amorphous SiOCN network in which 11% of the atoms are hydrogen (simulation cell Si40O40N18C10H14), reaction Si-O + HCl → Si-Cl + H-O of one molecule with one Si-O bond, state: reactant complex, site: one bond picked for low ETS, r = 1.62 Å, attacked Si coordination: 3 O + 1 N, leaving O coordination: 2 Si at 111° to the bond | r2SCAN+rVV10 (remark: the glass is a bond-switching model) | q_Bader(attacked Si): 3.22 e | q_Bader(leaving O): -1.63 e | net Bader charge on the reacting molecule's Cl: -0.53 e | AIM charge on the hydrogen atom being transferred: 0.48 e
structurally rearranged model of a-Si3N4 with F and NH species, one impact of a neutral 25 eV Br atom, incident along the surface normal, on a trajectory passing 1.77 Å from the H atom 0.7 Å above the top and 1.30 Å from the N atom at the top, substrate at 0 K, at the moment of maximum force on the projectile | r2SCAN molecular dynamics (remark: one trajectory, not a mean; a learned potential made the glass) | force on the incident particle: 23.4 eV/Å | separation between the projectile and its nearest Si neighbour: 1.77 Å | depth of the impinging particle referenced to the topmost atom of the host (positive downwards): -0.06 Å | projectile kinetic energy: 8.08 eV
K atom inserted into amorphous Ta50N32O18, inserted into the largest voids, then relaxed, average over sites | PBEsol on r2SCAN geometries (remark: the same calculation in r2SCAN missed its lab check; a learned potential made the glass; some hops end in hardly any well; the glass settled further at some sites; other atoms move most in some hops; single hops understate the barrier to diffusion) | lowest barrier for a single hop: 2.06 eV | solution energy at the saddle point of the lowest-barrier hop, relative to bulk K: 2.27 eV
hexagonal lanthanum oxide, chromium at the lanthanum position (CrLa), total magnetization (μB): 0 for q = +3, 1 for q = +2 | DD-r2SCAN (remark: the host also self-traps holes; such barriers missed their lab check, and real ones can be far lower) | height of the crossing point above the initial-state minimum in the configuration coordinate diagram, hole capture at q = +2: 0.00 eV | non-radiative hole-capture barrier by Marcus theory, starting from charge state +2: 0.00 eV
amorphous InGaZnO4 (a-InGaZnO4), O atom (neighbours Ga at 1.81 Å (which has 4 O), Zn at 1.97 Å (5 O), In at 2.12 Å (4 O); 3.86 Å from the defect) at interstitial H (charge -1; as H on metal; nearest metals In at 1.8 Å, In at 2.2 Å, Zn at 2.4 Å, Ga at 3.1 Å and Ga at 3.3 Å) | HSE06 on r2SCAN geometries (remark: such values missed their lab check; a learned potential made the glass; usually not the lowest form at this charge; includes a lasting rearrangement of the glass) | ¹⁷O C_Q: 5.58 MHz | EFG asymmetry parameter η: 0.41
Ge dangling bond with three Ge back-bonds in the presence of added OH, near the HfO2/Ge(001) interface, depth 0.6 Å in the Ge, lower (001) face against HfO2, interface 2 | HSE06 hybrid DFT (remark: one site in one model; the site was built around H, so may be tight; a lower structure may be missing; the passivant also bonds to other atoms; not checked against measurements) | binding energy of OH at the defect relative to a free OH radical (positive if bound), same charge -1 before and after: 2.56 eV
Ge(100)-2×1 with both atoms of every dimer capped by a single H, reaction Ge-H* + SiH2Cl2 → Ge-Cl* + SiH3Cl (ligand's swap with surface hydrogen), slab model with a 1.28 nm² lateral cell | rev-vdW-DF2//r2SCAN+rVV10 (remark: not checked against measurements) | activation barrier relative to the adsorbed state: 1.16 eV | apparent activation energy (TS relative to the separated reactants): 0.90 eV | backward barrier from the adsorbed products: 1.07 eV | maximum uphill energy along the full pathway through desorption, from any state to any later one: 1.16 eV
Al(CH3)2Cl on Me-amd-precovered Al/Ni-terminated NiAl(110) (3.0 Me-amd/nm²), 1.64 nm² cell, Me-amd: N,N'-dimethylacetamidinate | optB88-vdW//rev-vdW-DF2 (remark: the same calculation in rev-vdW-DF2 missed its lab check on clean surfaces) | ΔE_ads (negative for stable adsorption): -0.63 eV
the transition state of the gas-phase ligand exchange MoH(O)2Br + AlH3 → MoH2(O)2 + AlH2Br, singlet path, step 2 of 2 | ωB97X-D3(BJ) | magnitude of the imaginary vibrational frequency: 21 cm^-1 | r(O–Al) for the extra bond linking the two reactants: 1.73 Å | Mayer bond order of the extra oxygen–aluminum bond connecting the two reactant fragments: 0.95 | Hirshfeld partial charge summed over the first reactant's atoms: -0.26 e
second transition state in the aqueous cleavage of the Zr-N bond of Zr(OH)3-NHZr(OH)3 (a cluster model of the oxidised surface of a nitride of Zr) by HF with H3O⁺, 3 further explicit waters, etchant at 1 mol/L, its parts already together, a path on which the metal first binds the new group; at this point: Zr-N breaks and 2 H transfers | ωB97M-V/SMD//B3LYP-D4 | Wiberg bond order (WBO) of the zirconium–nitrogen bond to the leaving group: 0.12 | IAO charge on the central Zr atom: 1.77 e | IAO charge q(N) of the leaving atom: -0.98 e
CF precursor or reactant on an unpassivated monoclinic HfO2(-111) surface, adsorbed as the whole molecule, 0.76 per square nanometre | r2SCAN+rVV10 (remark: not checked against measurements; at best metastable, as a reacted form is lower in r2SCAN+rVV10; a bond of the surface opens) | binding energy to the surface (negative if bound): -2.65 eV
gaseous SiCpF3, name: (cyclopentadienyl)trifluorosilane | binary-encounter-Bethe (BEB) theory on G0W0 levels//ωB97X-D3(BJ) (remark: this method missed its lab check) | peak value of the total electron ionisation cross-section Q_ion: 16.8 Å²